formula  space group  theory  remark  energy of mixing from GaBiTe2 and GaBiSe2 in the R-3m structure [meV/atom]
Ga3Bi3TeSe5  Cm  HSE06  doubtful: it includes the strain energy of another functional's geometry  -8.348